Simulation summary

When Co substituting for Li in LiH (Fm-3m) (1 in 27) is calculated with PW91 (remark: doubtful: it includes the strain energy of another functional's geometry), the energy of substitution is 1.4 eV.

We ran LDA on Se substituting for B (site 2 of 4) in WMoB4 (R3m) (1 in 16) and found that its energy of substitution is 3.8 eV.

When nickel substituting for cobalt (6-fold site) in pentlandite Co<sub>9</sub>S<sub>8</sub> (substituted fraction x = 1/18) is calculated with PBEsol, the energy of substitution is 0.5 eV.

We ran revPBE on nickel substituting for copper in Be<sub>2</sub>Cu (Fd-3m) (substituted fraction x = 1/8) and found that its energy of substitution is -0.7 eV.

When Ta substituting for W in NbWSSe3 (P3m1) (1 in 4) is calculated with vdW-DF-C09 (remark: doubtful: it includes the strain energy of another functional's geometry), the energy of substitution is -0.8 eV.

We ran MACE-MPA-0 (machine-learned potential) on nickel substituting for cobalt (next to 6 Co, 1 Ge and 6 Si) in ordered CoGe<sub>0.25</sub>Si<sub>0.75</sub> (R3) (substituted fraction x = 1/16) and found that its energy of substitution is 0.2 eV.

We ran vdW-DF-cx on W substituting for V in GaVC2 (R3m) (1 in 7) (remark: doubtful: it includes the strain energy of another functional's geometry) and found that its energy of substitution is 0.4 eV.

When phosphorus substituting for silicon in Si<sub>4</sub>C<sub>3</sub>Ge (I-42m) (substituted fraction x = 1/16) is calculated with PBE, the energy of substitution is 0.9 eV.

When lead substituting for manganese in MnTaSe<sub>2</sub>Te<sub>2</sub> (P-6m2) (substituted fraction x = 1/4) is calculated with r²SCAN+rVV10 (remark: not the ground state; doubtful: it includes the strain energy of another functional's geometry), the energy of substitution is 2.2 eV.

When vanadium substituting for tungsten in ordered W<sub>0.5</sub>Mo<sub>0.5</sub>SeTe (P-6m2) (substituted fraction x = 1/4) is calculated with LDA (remark: doubtful: it includes the strain energy of another functional's geometry), the energy of substitution is -0.4 eV.

When zirconium substituting for hafnium in CaHfAs<sub>2</sub> (R-3m) (-0.5% equibiaxial strain in (0001) ∥ cubic {111}, replacing 1 in every 7) is calculated with PBEsol, the energy of substitution is -0.2 eV.

We ran SCAN on bismuth substituting for cadmium in Na<sub>2</sub>CdPb (F-43m) (substituted fraction x = 1/8) (remark: doubtful: it includes the strain energy of another functional's geometry) and found that its energy of substitution is 0.5 eV.

We ran PBEsol on aluminum substituting for mercury in LiAc<sub>4</sub>HgGe<sub>2</sub> (R-3m) (substituted fraction x = 1/4) and found that its energy of substitution is 0.6 eV.

When selenium substituting for phosphorus in ordered GaAs<sub>0.25</sub>P<sub>0.25</sub>Sb<sub>0.5</sub> (Pm) (substituted fraction x = 1/4) is calculated with PBE, the energy of substitution is 0.2 eV.

We ran LDA on oxygen substituting for nitrogen (next to 1 In and 5 Sc) in ordered Sc<sub>0.8</sub>In<sub>0.2</sub>N (C2/m) (substituted fraction x = 1/15) (remark: doubtful: it includes the strain energy of another functional's geometry) and found that its energy of substitution is -2.7 eV.

When gallium substituting for indium in rhombohedral In<sub>2</sub>O<sub>3</sub> (substituted fraction x = 1/12) is calculated with r²SCAN+rVV10, the energy of substitution is -0.3 eV.

When lanthanum substituting for calcium in hexagonal Laves phase CaMg<sub>2</sub> (substituted fraction x = 1/12) is calculated with PET-MAD-S 1.6 (machine-learned potential), the energy of substitution is -0.2 eV.

We ran optB88-vdW on bromine substituting for tellurium (site 3 of 5) in ordered Sb<sub>2</sub>S<sub>0.5</sub>Te<sub>2.5</sub> (P1) (substituted fraction x = 1/15) (remark: doubtful: it includes the strain energy of another functional's geometry) and found that its energy of substitution is -0.5 eV.

We ran r²SCAN+D3(BJ) on germanium substituting for nitrogen (next to 3 Si and 1 Zn) in ZnSiN<sub>2</sub> (P3m1) (substituted fraction x = 1/18) (remark: doubtful: it includes the strain energy of another functional's geometry) and found that its energy of substitution is 4.7 eV.

When Cl substituting for S in Cd2SSe (P4/mmm) (1 in 8) is calculated with PET-OMAD-S (machine-learned potential), the energy of substitution is -0.8 eV.

We ran PET-MAD-S 1.6 (machine-learned potential) on cesium substituting for barium in rhombohedral BaTiO<sub>3</sub> (R3m) (-1.6% biaxial strain in the (0001) plane, 1/7 doping) and found that its energy of substitution is 4.9 eV.

We ran MACE-MPA-0 (machine-learned potential) on Sb substituting for Ge in Ca4GeN4 (P21/c) (1 in 4) and found that its energy of substitution is 1.6 eV.

When gallium substituting for magnesium (site 2 of 3) in MgSnO<sub>2</sub> (Pm) (substituted fraction x = 1/6) is calculated with r²SCAN+D3(BJ), the energy of substitution is 3.5 eV.

When lead substituting for aluminum in ordered In<sub>0.5</sub>GaAl<sub>0.5</sub>O<sub>3</sub> (R3) (substituted fraction x = 1/4) is calculated with PET-OMat-S+D3(BJ) (machine-learned potential), the energy of substitution is 6.8 eV.